Calculations on Fe3Ni2Pd3 (space group Cmmm) with DFT (PBEsol) yield an energy of mixing from Fe3Pd5 and Fe3Ni5 in the Cmmm structure of 28.40 meV/atom.